Computed values

crystal & space group & case & theory & remark & result \\
\hline
Al(CH3)2Cl2* → Al(CH3)Cl2* + CH3* on Al/Rh-terminated RhAl(110) & - & - & harmonic transition-state theory on optB88-vdW//rev-vdW-DF2 & the same calculation in rev-vdW-DF2 missed its lab check on barriers & 200 °C forward rate constant, log10(k/s⁻¹) 8.7; 300 °C forward rate constant, log10(k/s⁻¹) 9.2; 400 °C forward rate constant, log10(k/s⁻¹) 9.6; log10 of the reverse rate coefficient in s⁻¹ per surface site at 300 °C, for unit coverages of the reacting species 6.5 \\
amorphous In-Ga-Zn-O (In:Ga:Zn = 1:1:2) & - & O atom (bonded to 1 In and 2 Ga; 2.63 Å from the defect) at an O vacancy holding one H (charge -1; as H on metal; the missing O was bonded to 1 Ga and 2 Zn; nearest metals Zn at 1.6 Å, Zn at 1.9 Å, Ga at 2.0 Å, Zn at 2.9 Å and Ga at 3.3 Å) & LAK on r²SCAN geometries & such values missed their lab check; a learned potential made the glass; it may ionize in a larger cell; metals trap two of the electrons, and in HSE06 such forms are almost never as stable as charge +1 & NQCC C_Q for ¹⁷O 4.69 MHz \\
LiTaO3 (lithium tantalate) & R3c, #161 & LiNbO3-type phase, under pure shear stress on (0001) along [1-100] & DFT (r2SCAN) & not checked against measurements & engineering shear strain γ_m corresponding to the stress maximum 14 % \\
H interstitial in amorphous In-Ga-O (In:Ga = 1:2) & - & 180-atom model no. 2 & hybrid DFT (HSE06) & a learned potential made the glass; the activation energy is too high, to judge by measurements & percolation threshold energy for long-range hopping above the most stable site, charge state +1 1.34 eV \\
Ti(OMe)4 adsorbed on amorphous HfO2 with 6.7 OH per nm² & - & intact molecule, surface coverage 0.84 nm^-2 & r²SCAN+rVV10 & not checked against measurements; one small patch, and a learned potential made the glass; counts from the monomer, though the vapour can be largely dimers; a bond of the surface opens & E_slab+ads − E_slab − E_ads,free -2.57 eV \\
ZrO2:Sr (3.12 cat%) in the monoclinic P21/c phase with compensating V_O on 1.56% of sites & - & epitaxially strained to the (111) plane of the polar phase at +1% biaxial strain, in its own lowest-energy orientation, single Zr31SrO63 SQS & HSE06 on r²SCAN+rVV10 geometries & not checked against measurements & calculated energy band gap (counting any defect levels) 5.12 eV \\
a shorted capacitor of tetragonal (P4mm) PbTiO3 (001) between SrO-ended SrRuO3(001) electrodes & - & 25 cation planes thick, ending in TiO2, cubic perovskite SrRuO3 strained to fit the film, abrupt single-domain model, planes counted from the interface that the polarization points away from & r²SCAN+rVV10 & not checked against measurements & average Bader charge of the cations in cation plane 19 2.31 e; average Bader charge of the cations in cation plane 20 1.44 e; average Bader charge of the cations in cation plane 21 2.31 e; average Bader charge of the cations in cation plane 22 1.43 e; average Bader charge of the cations in cation plane 23 2.30 e; average Bader charge of the cations in cation plane 24 1.43 e \\
5-atom Sb cluster on the bare GaN(10-10) surface & - & most stable three-dimensional or standing geometry & r²SCAN+rVV10 & - & shortest Sb-Sb internuclear distance in the cluster 2.84 Å; nearest-neighbour distance to surface N 2.12 Å; Q_Bader of the cluster 1.01 e; net Hirshfeld spin moment of the cluster 0.9 μ_B; cluster–substrate binding energy excluding the relaxation of the detached cluster (positive = bound) 8.12 eV \\